Relaxed structures from a DFT study of the aqueous oxidation of the Si-C bond of Si(OSiH3)2(OH)-CH3 (a cluster model of a low-k organosilicate) by H2O2 with F⁻; 3 further explicit waters, its parts already together, multistep oxidation

They can include metastable forms and fragments. Learned potentials proposed many of the starting structures.

The reactants' complex (1 C, 1 F, 18 H, 8 O and 3 Si atoms, charge -1, singlet), relaxed in B3LYP-D4 in a continuum of water:
31
pbc="F F F"
O -1.491 0.117 -0.082
Si -0.337 1.118 -0.659
O -0.808 2.635 -0.26
Si -1.835 3.525 0.67
O 1.089 0.839 0.138
Si 1.913 1.446 1.441
C -0.038 0.964 -2.466
O 0.703 -2.646 1.752
O -0.163 -3.638 1.16
F -1.523 -2.333 -0.58
O 2.094 -1.811 -0.379
O -0.933 -0.544 2.636
O 0.395 -2.864 -2.259
H -1.499 -0.874 -0.314
H -1.205 4.842 0.916
H -2.088 2.843 1.962
H -3.12 3.715 -0.045
H 3.015 2.31 0.955
H 2.475 0.307 2.201
H 1.007 2.241 2.302
H 0.325 -0.046 -2.713
H 0.722 1.691 -2.795
H -0.965 1.147 -3.032
H 1.285 -2.361 0.985
H -0.732 -3.105 0.521
H 1.557 -2.175 -1.126
H 1.835 -0.87 -0.327
H -1.239 -0.208 1.77
H -0.334 -1.281 2.384
H 0.291 -2.331 -3.061
H -0.401 -2.654 -1.696

The products' complex (1 C, 1 F, 18 H, 8 O and 3 Si atoms, charge -1, singlet), relaxed in B3LYP-D4 in a continuum of water:
31
pbc="F F F"
O -0.949 -1.205 -1.442
Si 0.548 -0.577 -1.27
O 0.451 1.029 -1.012
Si -0.058 2.537 -1.413
O 1.365 -0.853 -2.649
Si 2.528 -0.374 -3.708
C -0.734 1.395 2.318
O -1.512 0.22 2.113
O 1.382 -1.28 -0.069
F 0.114 -1.82 2.088
O 1.65 -0.848 4.004
O -2.884 0.078 -0.179
O -1.41 -3.349 0.48
H -1.711 -0.703 -1.027
H 0.695 3.514 -0.594
H 0.194 2.791 -2.853
H -1.509 2.672 -1.138
H 3.779 -1.125 -3.443
H 2.058 -0.663 -5.082
H 2.783 1.079 -3.559
H -1.364 2.269 2.095
H 0.145 1.416 1.653
H -0.389 1.469 3.364
H -0.912 -0.572 2.129
H 0.91 -1.481 0.793
H 1.381 0.08 4.07
H 1.074 -1.221 3.291
H -2.409 0.184 0.692
H -3.01 0.979 -0.512
H -0.881 -2.869 1.159
H -1.324 -2.771 -0.301

An intermediate (1 C, 1 F, 18 H, 8 O and 3 Si atoms, charge -1, singlet), relaxed in B3LYP-D4 in a continuum of water:
31
pbc="F F F"
O -0.671 1.357 0.202
Si -0.115 0.048 -0.712
O -0.167 -1.486 -0.034
Si -1.338 -2.637 -0.023
O -1.681 -0.151 -1.486
Si -2.402 -0.245 -2.936
C 0.856 0.328 -2.286
O 1.479 0.135 0.384
O 2.208 1.375 0.259
F 3.149 -1.53 -0.107
O -0.657 1.342 2.956
O 1.15 -0.78 2.969
O 1.69 2.709 2.578
H -1.555 1.627 -0.087
H -1.659 -3.13 -1.386
H -0.807 -3.774 0.769
H -2.585 -2.159 0.624
H -1.741 -1.233 -3.833
H -2.402 1.068 -3.64
H -3.816 -0.667 -2.751
H 1.915 0.57 -2.13
H 0.401 1.138 -2.879
H 0.801 -0.587 -2.9
H -0.749 1.329 1.974
H 2.426 -0.832 0.089
H 0.807 2.329 2.816
H -0.149 0.52 3.139
H 1.299 -0.48 2.039
H 0.795 -1.677 2.883
H 1.996 1.846 1.11
H 1.524 3.646 2.397
